Computed values

According to DFT (LDA), SiGe (space group P3m1) (biaxially strained by +1.2% in the (0001) plane) has an average volume per atom of 21.2 A^3/atom.

According to r²SCAN+D3(BJ), Cu2SrN2 (space group P2/m) (biaxially strained by +1.5% in the (010) plane) has a N(E) within ~0.2 eV of E_F of 0.611 states/eV per atom.